First-principles data

| Compound | Symmetry | Theory | Electron band mass [m₀] |
|---|---|---|---|
| AlCl5 | No. 8 | r²SCAN+rVV10 | 1.10 |
| NbOF3 | No. 2 | r²SCAN+rVV10 | 4.10 |
| C6H5Cl2NaO4S | P21/c | r²SCAN+rVV10 | 5.30 |
| KSbOSe | No. 9 | r²SCAN+rVV10 | 0.61 |